Calculated properties

HISS predicts that an O vacancy decorated with H and F near the interface of amorphous SiO₂ on amorphous InGaZnO₄ (2.2 angstroms inside the InGaZnO₄ (amorphous) from interface 1) (remark: one site in one model; shallow levels aren't counted) has a stable charge state q for any EF in the a-InGaZnO₄ gap of 2 e.

TASK gives Ti_Ga near the a-Al₂O₃/a-InGaZnO₄ interface (interface 2, depth 0.5 Å into a-InGaZnO₄, 5 oxygen neighbors) (remark: one site in one model; shallow levels aren't counted) a stable charge state q for any EF in the a-InGaZnO₄ gap of 1 e.

DFT (r2SCAN) gives W on Ga's site with added F near the interface of amorphous HfO2 on amorphous InGaZnO4 (6.1 Å into the amorphous InGaZnO4 from interface 1) (remark: one site in one model; shallow levels aren't counted; includes a wider rearrangement of the stack) a stable charge state q for any EF in the a-InGaZnO₄ gap of 2 e.